Calculated properties

DFT (r2SCAN) predicts that Cs<sub>2</sub>RbPa<sub>2</sub>O<sub>7</sub> [I4/mmm] has a Pa 5f electron count per atom (filled states) of 1.6, a normalized first moment of the occupied Pa 5f projected density of states about E<sub>F</sub> of -1.43 eV, an O 2p electron count per atom (filled states) of 4.7 and a normalized first moment of the occupied O 2p projected density of states about E<sub>F</sub> of -1.57 eV.

r2SCAN with spin–orbit coupling predicts that Bi<sub>2</sub>CdS<sub>4</sub> [C2/m] has a spin splitting ΔE<sub>VB</sub> of 0.00 meV, an α (VB spin splitting) of 0.00 eV Å, a conduction-band spin splitting of 0.00 meV and a conduction-band spin-splitting coefficient α of 0.00 eV Å.

DFT (r2SCAN) gives ThCu<sub>2</sub> [P6/mmm] a N_6d(E<sub>F</sub>) of Th in states/(eV·Th atom) of 1.01, a N_5f(E<sub>F</sub>) of Th in states/(eV·Th atom) of 0.28 and a N_3d(E<sub>F</sub>) of Cu in states/(eV·Cu atom) of 0.087.

DFT (r2SCAN) predicts that Pd<sub>5</sub>InAl<sub>2</sub> [I4/mmm] has an interband ε<sub>2</sub> at 3 eV of 8.8 and an interband ε<sub>2</sub> at 5 eV of 5.7.

DFT (r2SCAN) gives Na3SiH7 [C2/m] a nearest-neighbour Si–H distance of 1.58 Å and a nearest-neighbour Na–H distance of 2.14 Å.

DFT (r2SCAN) predicts that Ag<sub>2</sub>HgGeS<sub>4</sub> [Pc] has a conduction-band effective mass of 0.15 mₑ.

r2SCAN shifted to the HSE06 gap predicts that NaMg<sub>2</sub>GaS<sub>4</sub> [I-42m] has an E<sub>onset</sub> (direct absorption, α = 1/μm) of 4.27 eV, a calculated absorption onset energy minus bandgap of 0.09 eV, an E<sub>onset</sub> (direct absorption, α = 10/μm) of 5.01 eV, a direct optical absorption coefficient α at λ = 589 nm of 0.00 per μm and an ideal solar cell efficiency for a 0.5 μm thick absorber with direct absorption only of 0.0 %.

r2SCAN+rVV10 predicts that TaNbS<sub>4</sub> [Pm] has a shear modulus of 31.8 GPa, a modulus of elasticity of 79.3 GPa, a Poisson's ratio of 0.25, a crystal density of 5.64 g cm⁻³, a bulk modulus under hydrostatic loading of 37.2 GPa and an A^U of 6.0.

DFT (r2SCAN) predicts that H6 Ir1 K2 Rb1 [Fm3̄m] has a volume per atom of 15.3 A^3/atom.

DFT (r2SCAN) predicts that the 193Ir Mössbauer spectrum of Ba6IrAu3 [P21/c] has an Ir Mössbauer isomer shift with respect to iridium metal of 3.24 mm/s.

r2SCAN+U+rVV10 predicts that K<sub>3</sub>AgCu<sub>2</sub>Br<sub>8</sub> [P-3m1] has a volume per atom of 30.1 A^3/atom.

r2SCAN+U predicts that FrCoVF6 [C2/m] has a mean Bader charge on francium atoms of 0.96 e, a mean Bader charge on cobalt atoms of 1.57 e, a mean Bader charge on vanadium atoms of 2.13 e and a mean Bader charge on fluorine atoms of -0.78 e.